Q: What does rMS-RPBEl give for Co_Si in B20 nickel monosilicide (1 of 16 replaced) (remark: doubtful: it includes the strain energy of another functional's geometry)?
A: The substitution energy is -1.0 eV.

Task: estimate the rev-vdW-DF2 result for Cu_Au in Pd2AuSe3 in P-3m1, No. 164 (1 of 6 replaced) (remark: doubtful: it includes the strain energy of another functional's geometry).
Answer: substitution energy 0.2 eV

Q: What does DFT-HSE06 give for Bi_Sb in In3GaAs2Sb2 in Pmm2, No. 25 (1 of 8 replaced) (remark: doubtful: it includes the strain energy of another functional's geometry)?
A: The substitution energy is 0.5 eV.

Q: What does DFT-HSE06 give for Ge substituting for Al (site 2 of 3) in Ga2Al3N2P3 in P1 (1 in 9) (remark: doubtful: it includes the strain energy of another functional's geometry)?
A: The substitution energy is 2.5 eV.

Task: estimate the PET-OMAD-S (machine-learned potential) result for Sb_Te (site 2 of 3) in CdHg3Te4 in Pmn21, No. 31 (1 of 16 replaced).
Answer: substitution energy 0.8 eV

Task: estimate the DFT-r2SCAN result for Zn substituting for In in In2GaP2Sb in I-4m2 (1 in 10).
Answer: substitution energy 0.2 eV

Q: What does r2SCAN+SOC give for Ti_Zr in ZrCuGa in F-43m, No. 216 (1 of 8 replaced) (remark: doubtful: it includes the strain energy of another functional's geometry)?
A: The substitution energy is 0.6 eV.

Q: What does BEEF-vdW give for Pt_Pd in PdTl2 in I4/mcm, No. 140 (1 of 8 replaced) (remark: doubtful: it includes the strain energy of another functional's geometry)?
A: The substitution energy is 0.2 eV.

Q: What does SOGGA11 give for Ni_Pt in YPt2B in P3212, No. 153 (1 of 18 replaced)?
A: The substitution energy is 0.9 eV.

Q: What does vdW-DF-cx give for Bi_Sb in Au7AgIn2Sb2 in C2/m, No. 12 (1 of 4 replaced) (remark: doubtful: it includes the strain energy of another functional's geometry)?
A: The substitution energy is 0.1 eV.

Task: estimate the r2SCAN+rVV10 result for Pd_Ag (8-fold site) in SrAg4Zn in P-6m2, No. 187 (1 of 24 replaced).
Answer: substitution energy -0.7 eV

Task: estimate the DFT-r2SCAN result for Te substituting for Se in Zn4S3Se in P63mc (1 in 6).
Answer: substitution energy 1.0 eV